Simulation summary

| Compound | System | Theory | Remark | Result |
|---|---|---|---|---|
| Si(100)-(2×1), with one H on each dimer atom | etch step H(g) → H (on its neighbour Si), with none of the surface's bonds parted (the first reaction of H• near the Si-Si back bond of (*Si)2SiH2; once the site has reacted with 1 H2), 1.18 nm² cell | r2SCAN+rVV10 | - | equilibrium length of the newly formed Si-H bond in the optimized product structure 1.57 angstrom |
| θ-Al2O3 | aluminum–oxygen divacancy, in its lowest form at each charge | DD-r2SCAN | not checked against measurements | relaxation volume in charge state -1 with the Fermi level at the valence band maximum -2.7 Å^3; defect relaxation volume in charge state -1 at E_F = E_CBM -10.0 Å^3; change in formation energy per unit tensile biaxial strain in the (001) plane for charge state -1 with the Fermi level at the valence band maximum 207 meV/%; linear coefficient of E_f(ε) for uniaxial stress in the [100] direction, ε > 0 in tension, charge state -1, ε_F at the VBM -15 meV/% |